Calculated properties

Crystal; Symmetry; System; Method; Remark; Result
Si0.5Ge0.5(100) with Si–OH and Ge–H on each dimer, the two orientations alternating along the row; -; recoil ejection of H from the surface, kick along the outward normal to the H atom, which has 1 H-Ge bond to the surface and lies 0.64 Å below the highest atom, 1.22 nm² cell at 0 K, one trajectory after a recoil of 3.315 eV; r2SCAN molecular dynamics; -; "potential energy change at 2.26 fs 0.99 eV; potential energy change at 5.22 fs 2.21 eV; potential energy change at 9.55 fs 2.76 eV; potential energy change at 15.58 fs 2.99 eV"
OH-terminated SiO2(101) (α-cristobalite, single silanols, 4.9 OH nm⁻²); -; etch step (*O)3Si(NH2) + HF(g) + H2O(g) → (*O)2SiF(NH2) + *OH + H2O(g) (HF breaking the Si-O back bond, with H2O as the proton's relay), 1.63 nm² cell; HSE06-D3(BJ)//r2SCAN+rVV10 with a ωB97M-V cluster correction; "r2SCAN+rVV10 missed its lab check on barriers; a proton is already shared or passed in the adsorbed state; other bonds change too"; activation energy from the adsorbed state 1.34 eV
RuO2; P42/mnm; P trapped at a vacancy of O, P next to 3 O, host Ru displaced off the lattice sites, including the vacancy's formation, P taken from P2 gas, removed O referred to the pure element; r2SCAN; "not checked against measurements; run without spin, though r2SCAN would give the crystal moments"; "solution energy without ZPE correction 0.84 eV; ZPE-corrected solution energy 0.93 eV"
an O vacancy near the interface of SiO2 on the polar faces of GaN; -; 6.1 Å into the amorphous SiO2 from interface 1, the Ga face, (0001), of GaN against SiO2, total charge 0, reaction: Si-Si + a free H atom → Si• + H-Si, or a bridge of H; RPBE; "one path at one site in one model; a doubtful saddle; no saddle lies above both ends; not checked against measurements"; reverse activation energy 1.63 eV
interstitial H near the interface of amorphous HfO2 on monolayer WS2; -; 0.4 Å into the monolayer WS2 from interface 1, bonded to 1 O at charge +1, bonded to 1 Hf at charge -1, Fermi level at the VBM of monolayer WS2, against H2 molecules; r2SCAN+rVV10; "one site in one model; its depth differs with its charge; not checked against measurements"; formation energy of the defect with charge q = -1 2.02 eV
α-AlF3(01-12) plus one AlF3 unit; -; reaction Al* + 3 F* + N2H4(g) → AlF3(N2H4)(g) at the added Al atom (originally bonded to 5 F), 1.92 nm² cell; rev-vdW-DF2//r2SCAN+rVV10; not checked against measurements; overall ΔE per removed atom 1.13 eV
InF3(01-12); -; "ligand transfer F* + TiCl4 → Cl* + TiFCl3, which hands Cl to a top In atom (originally bonded to 6 F; already with 1 Cl in place of as many F), 1.17 nm² cell"; r2SCAN+rVV10; -; new chlorine–indium bond length in the product 2.46 angstrom
an interstitial O2 molecule in amorphous In-Ga-Zn oxide (In:Ga:Zn = 1:4:1); -; -; HISS; "a learned potential made the glass; not checked against measurements, and a related check on crystals missed"; standard deviation across sites adjacent to voids of the effective correlation energy U 0.49 eV